DFT-r2SCAN predicts that AuIrTi (C2/m) has a Ti 3d projected DOS at the Fermi level (states/eV per Ti atom) of 0.75, an Ir 5d projected DOS at the Fermi level (states/eV per Ir atom) of 0.48 and an Au 5d projected DOS at the Fermi level (states/eV per Au atom) of 0.061.
DFT-r2SCAN gives Al8Fe4Er (I4/mmm) an Er 5d projected DOS at the Fermi level (states/eV per Er atom) of 0.50, a Fe 3d projected DOS at the Fermi level (states/eV per Fe atom) of 0.86 and an Al 3p projected DOS at the Fermi level (states/eV per Al atom) of 0.18.
DFT-r2SCAN predicts that Cu6Ca2Sb5 (I4/mmm) has a Ca 3d projected DOS at the Fermi level (states/eV per Ca atom) of 0.14, a Cu 3d projected DOS at the Fermi level (states/eV per Cu atom) of 0.083, a Sb 5s projected DOS at the Fermi level (states/eV per Sb atom) of 0.026 and a Sb 5p projected DOS at the Fermi level (states/eV per Sb atom) of 0.31.
DFT-r2SCAN gives ZnIr3Ti4 (Fmmm) a Ti 3d projected DOS at the Fermi level (states/eV per Ti atom) of 1.17, an Ir 5d projected DOS at the Fermi level (states/eV per Ir atom) of 0.35 and a Zn 3d projected DOS at the Fermi level (states/eV per Zn atom) of 0.016.
DFT-r2SCAN predicts that Y2RuPt3Si4 (P-4m2) has an Y 4d projected DOS at the Fermi level (states/eV per Y atom) of 0.49, a Ru 4d projected DOS at the Fermi level (states/eV per Ru atom) of 0.38, a Pt 5d projected DOS at the Fermi level (states/eV per Pt atom) of 0.12 and a Si 3p projected DOS at the Fermi level (states/eV per Si atom) of 0.19.
DFT-r2SCAN predicts that NbMoRu (P4/nmm) has a Nb 4d projected DOS at the Fermi level (states/eV per Nb atom) of 0.45, a Mo 4d projected DOS at the Fermi level (states/eV per Mo atom) of 0.35 and a Ru 4d projected DOS at the Fermi level (states/eV per Ru atom) of 0.92.
DFT-r2SCAN gives GaCo4Y (P6/mmm) an Y 4d projected DOS at the Fermi level (states/eV per Y atom) of 0.42, a Co 3d projected DOS at the Fermi level (states/eV per Co atom) of 0.72, a Ga 4s projected DOS at the Fermi level (states/eV per Ga atom) of 0.036 and a Ga 4p projected DOS at the Fermi level (states/eV per Ga atom) of 0.39.
DFT-r2SCAN predicts that Ga4Pt3RhLa2 (P-4m2) has a La 5d projected DOS at the Fermi level (states/eV per La atom) of 0.89, a La 4f projected DOS at the Fermi level (states/eV per La atom) of 0.12, a Rh 4d projected DOS at the Fermi level (states/eV per Rh atom) of 0.43, a Pt 5d projected DOS at the Fermi level (states/eV per Pt atom) of 0.26, a Ga 4s projected DOS at the Fermi level (states/eV per Ga atom) of 0.062 and a Ga 4p projected DOS at the Fermi level (states/eV per Ga atom) of 0.57.
DFT-r2SCAN predicts that Al2Ni4TiHf (P-6m2) has a Hf 5d projected DOS at the Fermi level (states/eV per Hf atom) of 0.69, a Ti 3d projected DOS at the Fermi level (states/eV per Ti atom) of 1.12, a Ni 3d projected DOS at the Fermi level (states/eV per Ni atom) of 0.38 and an Al 3p projected DOS at the Fermi level (states/eV per Al atom) of 0.57.
DFT-r2SCAN predicts that Ni3Ho2Si5 (Ibam) has a Ho 5d projected DOS at the Fermi level (states/eV per Ho atom) of 0.28, a Ni 3d projected DOS at the Fermi level (states/eV per Ni atom) of 0.25 and a Si 3p projected DOS at the Fermi level (states/eV per Si atom) of 0.16.
DFT-r2SCAN predicts that AlZnCa (Imm2) has a Ca 3d projected DOS at the Fermi level (states/eV per Ca atom) of 0.42, a Zn 3d projected DOS at the Fermi level (states/eV per Zn atom) of 0.007 and an Al 3p projected DOS at the Fermi level (states/eV per Al atom) of 0.33.
DFT-r2SCAN gives Ba3RhAg (P21/m) a Ba 5d projected DOS at the Fermi level (states/eV per Ba atom) of 0.45, a Rh 4d projected DOS at the Fermi level (states/eV per Rh atom) of 0.11 and an Ag 4d projected DOS at the Fermi level (states/eV per Ag atom) of 0.010.